At the harmonic transition-state theory on RPBE//rev-vdW-DF2 level, AlH(CH₃)Cl* dissociation into AlHCl* and CH₃* on the Al/Ru-terminated RuAl(110) surface (remark: only an estimate, as no saddle converged) shows a log10(kf/s⁻¹) at 200 °C of 9.3, a log10(kf/s⁻¹) at 300 °C of 9.7, a log10(kf/s⁻¹) at 400 °C of 10.1, a lg(k_rev/s⁻¹) at 300 °C, site-normalised, unit coverages of 9.9 and a log10 of the reactive sticking coefficient at 300 °C of 0.0.
According to DFT-HSE06, a Si dopant on an Al site next to a N interstitial in 2H-AlN (charge +1, spin 1/2, about Cs symmetry, nucleus: Al with 4 N at 1.87 to 1.88 Å, 3.7 Å from the atom with the most spin, mean of 2 alike) (remark: the isotropic part lacks core polarization) has a smallest-magnitude principal component of A(²⁷Al) of 3.32 MHz, an intermediate-magnitude principal component of A(²⁷Al) of 3.37 MHz and a principal ²⁷Al hyperfine coupling of largest magnitude of 5.05 MHz.
At the DFT-r2SCAN level, the recoil ejection of F from the surface of amorphous HfO2 with 6.7 OH per nm², then modified (OH replaced by F: 3.3 per nm²) (kick along the outward normal to the F atom, which has 2 F-Hf bonds to the surface and lies 1.93 Å below the highest atom, 1.19 nm² cell at 0 K) (remark: a learned potential made the glass) shows an average F-Hf bond length to the surface before the kick of 2.09 Å, a QTAIM charge of the kicked F atom prior to the kick of -0.76 e and a mean partial charge from Bader analysis on the hafnium attached to it before momentum transfer of 2.68 e.
At the DFT-r2SCAN level, an O atom (bonded to 2 In and 1 Zn at 1.96 to 2.15 Å) in In-Ga-Zn oxide (amorphous, 2:1:3 metal atomic ratio) (defect-free quenched configuration #7) (remark: such values missed their lab check; a learned potential made the glass) shows a C_Q (e²qQ/h) of ¹⁷O of 3.61 MHz and an EFG asymmetry parameter η of 0.59.
According to LAK on r2SCAN geometries, a Ga atom (neighbours O at 1.81, 1.86 and 1.88 Å; nearest metal Zn at 2.68 Å; 1.88 Å from the defect) with the most spin in its sphere at an O vacancy holding one H (charge 0; as H on metal; the missing O was bonded to 1 In, 1 Ga and 1 Zn; nearest metals Ga at 1.9 Å, Zn at 1.9 Å, In at 2.5 Å, Ga at 2.6 Å and In at 2.9 Å) in InGaZnO₄ in the amorphous phase (remark: a learned potential made the glass; it may ionize in a larger cell; this form is never the stable one in HSE06) has a s-like net spin within the atom's PAW radius of 0.109 electrons, an α minus β p-electron population in the atom's PAW sphere of 0.123 electrons and a d contribution to the atomic spin moment inside the PAW sphere of 0.007 electrons.
According to LAK ΔSCF on r2SCAN geometries, an In atom (neighbours O at 2.08, 2.16, 2.21, 2.25 and 2.33 Å; nearest metal Zn at 2.99 Å; 2.83 Å from the defect) at interstitial H (charge +1; as a hydroxyl; nearest metals Ga at 2.5 Å, Zn at 2.5 Å, Zn at 2.6 Å, In at 2.8 Å and Ga at 3.0 Å) in In-Ga-Zn oxide (amorphous, 1:2:1 metal atomic ratio) (remark: not checked against measurements; a learned potential made the glass; without the cell's charged background, about 0.2 eV higher per unit of positive charge) has a XPS chemical shift ΔEb of the In 3d level relative to its mean in the defect-free film of 1.05 eV.
According to r2SCAN+rVV10, Pca2₁ ZrO₂ with Sc on 12.5% and W on 6.25% of the cation sites (zero stress, single Zr₂₆Sc₄W₂O₆₄ SQS, homogeneous polarization switching via the tetragonal phase) (remark: not checked against measurements) has a barrier height for polarization switching of 24.6 meV per formula unit, a ΔE between final and initial polarization states, E_final − E_initial, with dopants kept on their original sites of 0.2 meV per formula unit and a spontaneous polarization Ps (half the switched charge along c) of 50.5 μC/cm2.
According to r2SCAN+rVV10, Si(111) slab with Br surface coverage of 10.4 atoms per square nanometre, built from the bare (2×2) surface with adatoms and rest atoms (1.53 nm^2 surface supercell) (remark: a rebuilt layer, which a real surface needn't reach; from a provisional projection) has a ⟨ICOHP⟩ of intact Si–Si back bonds prior to surface modification (lifted surface Si bearing 1 added Br) of -4.29 eV and a ⟨ICOHP⟩ of intact backbonds to Si after modification (lifted surface Si bound to 1 added Br) of -4.82 eV.
At the DFT-r2SCAN level, tetragonal ZrO₂(101) surface (space group P4₂/nmc, tetragonal) (tetragonal structure, 17.8 Å slab, cut between atomic planes 1.17 Å apart, with O outermost on both sides, reconstructed in a cell of 3.60 × 12.70 Å, for the O atom 0.30 Å below the outermost atom) shows a partial charge from Bader analysis of -1.35 e and a d_min(O-Zr) of 2.115 Å.
At the r2SCAN+rVV10 level, the reaction Si-O + HCl → Si-Cl + H-O of one molecule with one Si-O bond in amorphous HfSiO4 (at one 1.62 Å bond picked as typical, with the attacked Si bonded to 4 O, and the leaving O to 2 Si at an angle of 138° to the bond) (remark: barely checked against measurements; a learned potential made the glass; other bonds change too; probably about 0.2 eV too low, to judge by coupled cluster on molecules; the search is unsure in glasses with a metal; the attacked bond doesn't fully break) shows an energy of the transition state with respect to the separated reactants (free molecule and glass) of 1.72 eV.
According to r2SCAN+rVV10, the etch step (*N)3Si(OH) + H2O(g) + H2O(g) → (*N)2Si(OH)2 + *NH + H2O(g) (H2O breaking the Si-N back bond, with a second H2O as the proton's relay) on NH₂/NH-terminated a-Si₃N₄ (4.3 NH₂ nm⁻², 4.3 NH nm⁻²) (cleavage of the 1.75 Å bond of the Si initially coordinated by O at 1.65 Å and N at 1.74, 1.75 and 1.77 Å, cell area 1.16 nm²) (remark: one patch of a glass that a learned potential made; one site of one small amorphous model; the surface is metastable, as it has a lower form) has a Si-O distance at the transition state (a bond that the reaction forms) of 1.93 Å, a O-H distance at the transition state (a bond that the reaction forms) of 1.52 Å, a N-H distance at the transition state (a bond that the reaction forms) of 1.24 Å, an O···H distance in the TS, shorter of the two bonds that break of 1.02 Å, an O-H bond length at the saddle point, longer of two broken bonds of 1.34 Å and a silicon–nitrogen separation in the transition state for the bond that breaks of 1.90 Å.
At the rev-vdW-DF2 level, Rh substituting for one Si atom in the outermost layer of the Si/Ti-terminated C54-TiSi₂(131) surface (shortest axis a, longest axis c) shows a Δz of Rh from the topmost clean-surface atoms (positive outward) of -0.01 Å, a Rh off-centering distance of 0.23 Å, a Rh–Ti nearest-neighbour distance of 2.52 Å, a Rh–Si nearest-neighbour distance of 2.56 Å, a QTAIM charge of Rh of -0.89 e and a Δr_max (host atoms) of 0.19 Å.
According to ωB97M-V/SMD//B3LYP-D4, Si-Si scission by F⁻(aq) (Si model cluster: SiF₃-SiH₂F) (3 extra explicit H2O, [etchant] = 1 M, associative pathway) (remark: this method missed its lab check; no saddle was found, so a constrained structure stands in for it) has an electronic energy of transition state 1 (silicon–fluorine bond formation) referenced to the infinitely separated reactants of -41.0 kJ mol⁻¹ and an electronic energy of the third transition state relative to the separated reactants (Si-Si breaks) of -39.1 kJ/mol.
At the ωB97X-D3(BJ) level, the transition state of the gas-phase abstraction Ir(EtCp)(CO)2 + OH → Ir(cyclo[C(CHCH3)CHCHCHCH])(CO)2 + H2O (reaction path with 2S+1 = 2) shows a magnitude of the imaginary wavenumber of 727 cm^-1, a Σq_Hirshfeld (atoms of reactant 1) of 0.14 e and a net spin population (α − β) on the first reactant moiety of 0.33.
At the RPBE//rev-vdW-DF2 level, bond scission in Si₃H₈* to give SiH₃SiH₂* and SiH₃* on Si-terminated NiSi₂(111) with a pre-existing Cl adlayer of 8.7 atoms per nm² (cell cross-section 1.15 nm^2) (remark: the surface itself rearranges; no saddle, and the path may rise further; the top lies below the separated reactants or products) shows a maximum energy along the proposed reaction path, relative to the gas-phase reactant of 2.94 eV.
At the rev-vdW-DF2 level, H atom transfer from adsorbed CH₄ to the Al-terminated Ni₂Al₃(101̄1) surface, leaving CH₃* shows a C–H distance in the transition state, breaking bond of 1.45 Å, an imaginary frequency of the transition state (magnitude, rigid slab) of 1303 cm^-1, a net Bader charge of the adsorbate at the transition state of -0.71 e and a ZPE correction to the forward barrier of -0.15 eV.
At the DFT-PBEsol level, Mn at the Si site of the Σ9 (221) symmetric tilt grain boundary about [11̄0] in fluorite CoSi₂ (segregant areal density 2.36 nm^-2) shows a μ(Mn solute) of 1.70 Bohr magnetons.
At the HSE06 on r2SCAN geometries level, an O atom (bonded to 2 In and 1 Ga; 3.77 Å from the defect) at an O vacancy (charge 0; the missing O was bonded to 2 In and 2 Ga; nearest metals Ga at 1.6 Å, Ga at 1.7 Å, In at 2.6 Å, In at 2.8 Å and Ga at 3.4 Å) in amorphous ternary oxide containing indium and gallium in a mole ratio of 2 to 1 (remark: such values missed their lab check; a learned potential made the glass; includes a lasting rearrangement of the glass) shows a C_Q (e²qQ/h) of ¹⁷O of 5.33 MHz.
According to ωB97M-V/C-PCM//B3LYP-D4, the wet-etch step in which aqueous HF₂⁻ and NH₄⁺ together break the Si-Ge bond of the SiGe model Si(OH)₃-GeH₃ (with 3 extra water molecules treated explicitly, 1 mol L⁻¹ preassembled etchant, via an associative pathway) (remark: this method missed its lab check; ωB97M-V's barriers for Ge and SiGe are far above those from measured etch rates) has an effective activation Gibbs energy at 25 °C (maximum rise above the lowest preceding minimum, reactants included) of 49.3 kJ mol⁻¹ and a log10 of the per-bond transition state theory rate in s⁻¹ at 25 °C with 1 M preformed etchant complex of 4.2.
According to DFT-r2SCAN, an O atom (bonded to 1 In and 2 Zn; 2.61 Å from the defect) at an O vacancy holding one H (charge -1; as H on metal; the missing O was bonded to 2 In, 1 Ga and 1 Zn; nearest metals In at 1.7 Å, Ga at 1.8 Å, Zn at 2.3 Å, In at 2.5 Å and Zn at 3.8 Å) in In-Ga-Zn oxide (amorphous, 4:1:1 metal atomic ratio) (remark: not checked against measurements; a learned potential made the glass; metals trap two of the electrons, and in HSE06 such forms are almost never as stable as charge +1; without the cell's charged background, about 0.2 eV higher per unit of positive charge; with the core hole its sign may differ) has an O 1s binding energy shift in the initial-state approximation, relative to the O mean in the pristine film of -0.84 eV and an initial-state oxygen 1s core-electron binding energy minus that of the same atom without the defect of -0.10 eV.
According to PBEsol ΔSCF on r2SCAN+rVV10 geometries, an F atom (in F5Mo; bonded to Mo, and to In of the surface) of reacted MoF6 (split into F5MoO (with O from the slab, on In) and F (on In)) on hydroxylated bixbyite In2O3(111), with 3.4 bridging OH per nm² (coverage 0.56 per nm²) (remark: its lab check passed, but had no case like this; other products may be lower) has a binding energy Eb of the fluorine 1s level with respect to the vacuum level of the surface without adsorbates (calibrated to one measured line) of 689.15 eV.
According to harmonic transition-state theory on optB88-vdW//rev-vdW-DF2, Rh(acac)(CO)₂* → Rh(CH₃C(O)CHC(CH₂)O)(CO)₂* + H* on Rh(111) with an Al precoverage of 11.4 per nm² (1.57 nm² cell, acac: acetylacetonate) (remark: the same calculation in rev-vdW-DF2 missed its lab check on clean surfaces' barriers; the layer has a lower arrangement that the search missed; the surface itself rearranges; the search may have missed a lower arrangement of the layer; may be too fast, as any rise to the separated fragments isn't counted; further bonds break past the saddle) has a log10 of the reactive sticking coefficient at 300 °C of 0.0.
At the PBE0-D3(BJ)//ωB97X-D3(BJ) level, the gas-phase ion-pair formation e⁻ + MnCp(CO)(NH3) → MnCp(NH3)⁻ (as loosely held pieces) + CO⁺ + e⁻ (remark: not checked against measurements; a ground state's spin is unsure) shows a 0 K thermochemical threshold energy of 14.47 eV.
At the DFT-HSE06 level, a Zr dopant on an Y site next to a vacant Y site in cubic Y₂O₃ (charge -1, spin 1/2, on the Y site with 6 O at a mean 2.28 Å and the Y site with 6 O at a mean 2.28 Å, about C1 symmetry, nucleus: Zr with 6 O at 1.98 to 2.28 Å, part of the defect, 5.71 Å from the atom with the most spin) (remark: this charge is never the stable one; the isotropic part is numerically unsure by about 3 MHz; the isotropic part lacks core polarization) shows an a_iso(⁹¹Zr) of 0.02 MHz.